DFT results

Crystal; System; Theory; Remark; Gallium-71 quadrupolar coupling C_Q [MHz]
low-density a-InGaZnO4 (ρ = 5.24 g/cm³); "Ga atom (bonded to 4 O; 3.76 Å from the defect) at interstitial H (charge -1; as H on metal; nearest metals Zn at 1.8 Å, In at 1.9 Å, In at 2.8 Å, Ga at 2.8 Å and In at 3.1 Å)"; HSE06 on r2SCAN geometries; "such values missed their lab check; a learned potential made the glass; usually not the lowest form at this charge"; -15.7